Computed values

RPBE on r2SCAN+rVV10 geometries predicts that a short-circuited W(110)/wurtzite Al<sub>0.67</sub>Sc<sub>0.33</sub>N(0001)/W(110) capacitor (8 cation planes thick, ordered alloy with zigzag chains of the rarer cation, bcc W strained to fit the film, abrupt single-domain model, with 1 N added for each outermost cation at its top interface, polarized toward the top interface) (remark: not checked against measurements) has a change in conduction band offset at the top electrode relative to the stoichiometric interface of 0.38 eV.
r2SCAN on HSE06 geometries gives a substitutional Fe impurity at the Si site (FeSi) in zinc-blende silicon carbide (3C polytype, charge -1, spin 5/2, about Td symmetry, nucleus: C with 4 Si at 1.88 to 1.89 Å, 3.61 Å from the atom with the most spin, mean of 12 alike) (remark: in a test radical the isotropic part was over 25% off the all-electron value) a carbon-13 contact hyperfine coupling of -0.13 MHz and a ¹³C anisotropic hyperfine parameter b (A∥ = a + 2b) of 0.32 MHz.
RPBE ΔSCF on r2SCAN+rVV10 geometries gives a C atom (bonded to H and 2 C) of intact adsorbed CpH on bare NiSi (010) substrate (Pnma axes, b < a, c) (coverage 0.89 × 10¹⁴ cm⁻²) (remark: its lab check passed, but had no case like this; the thin slab distorts; the surface is metastable, as it has a lower form) a BE(C 1s) relative to the Fermi edge with single-line experimental calibration of 283.99 eV.
r2SCAN on HSE06 geometries predicts that the complex formed by a substitutional S impurity at the O site and a substitutional Sn impurity at the Hf site (SO–SnHf) in monoclinic hafnia (charge -1, spin 1/2, on the O site with 3 Hf at a mean 2.08 Å, about C1 symmetry, nucleus: Hf with 7 O at 2.06 to 2.20 Å, 3.88 Å from the atom with the most spin) (remark: this charge is never the stable one; the isotropic part lacks core polarization) has an isotropic hyperfine coupling constant of ¹⁷⁷Hf of 10.9 MHz and an axial part (A∥ − A<sub>iso</sub>)/2 of the ¹⁷⁷Hf hyperfine tensor of 0.93 MHz.
LAK on r2SCAN geometries predicts that an O atom (bonded to 1 In and 3 Zn at 2.01 to 2.10 Å) in indium zinc oxide (amorphous, 1 In per 3 Zn) (no defects, quench #6) (remark: such values missed their lab check; a learned potential made the glass; the sign means little, as η is near 1) has a ¹⁷O quadrupole coupling constant (C_Q) of -2.03 MHz.
rev-vdW-DF2 gives an adsorbed O atom on the Rh(111) surface (14.2 O/nm² adlayer (8 per cell), weakest-bound atom in its most stable position, in the presence of the other adatoms) a lowest of the three O normal-mode frequencies in a rigid host of 504 cm⁻¹, a second lowest of the three O normal-mode frequencies in a rigid host of 506 cm⁻¹ and a highest of the three vibrational frequencies of O (host atoms fixed) of 520 cm⁻¹.
rev-vdW-DF2//r2SCAN+rVV10 predicts that H-adsorbed rutile SnO<sub>2</sub>(110), 3.1 H nm⁻², from the bare surface (1.29 nm² surface cell) (remark: a rebuilt layer, which a real surface needn't reach; electrons probably enter the slab's conduction band, so it's sensitive to the cell and method; sensitive to the slab's thickness) has a ΔV<sub>vac</sub> relative to the unmodified surface, referenced to the bulk-like potential in the slab interior of -1.75 eV.
r2SCAN+rVV10//rev-vdW-DF2 gives HF adsorbate on D0₂₃-type ZrAl<sub>3</sub>(110), Al termination (remark: the same calculation in rev-vdW-DF2 missed its lab check on binding energies; some starts fell apart, so it may be short-lived) a ΔG<sub>ads</sub> (harmonic approximation, 200 °C, 10 Pa) of 0.66 eV, a ΔG<sub>ads</sub> (harmonic approximation, 300 °C, 10 Pa) of 0.86 eV and a ΔG<sub>ads</sub> (harmonic approximation, 400 °C, 10 Pa) of 1.05 eV.